Crystal	Space group	Case	Functional	Remark	Wavenumber of the lowest-lying optical phonon at the Brillouin zone centre (negative if imaginary) [cm⁻¹]
high tridymite (SiO2)	-	ε_[0001] = -0.8%, uniaxial	PET-OMAD-S (machine-learned potential)	-	-95.15
trigonal Cd3Mg3SSe5	P3m1	-	MACE-MPA-0+D3(BJ) (machine-learned potential)	-	22.04
V3PdCd8	P4/mmm	-	MACE-MPA-0 (machine-learned potential)	not the ground state	47.19
rhombohedral ordered Sn1.5Ge1.5P4	R-3m	-	MACE-MPA-0 (machine-learned potential)	-	-25.94